DFT results

rev-vdW-DF2 gives MoCp(CO)2 adsorbed on Mo(110) precovered with 11.4 O per nm² (slab area 1.75 × 10⁻¹⁴ cm² per cell) (remark: the layer has a lower arrangement that the search missed) a shortest adsorbate-surface Mo-Mo bond length of 2.70 Å, a shortest interfacial C–Mo bond, adsorbate C to surface Mo of 2.06 Å, a shortest interfacial O–Mo bond, adsorbate O to surface Mo of 2.15 Å, a longest molybdenum-carbon bond length in the adsorbate of 2.36 Å, a maximum C–C bond distance in the adsorbate of 1.44 Å and a longest carbon-oxygen bond length in the adsorbate of 1.35 Å.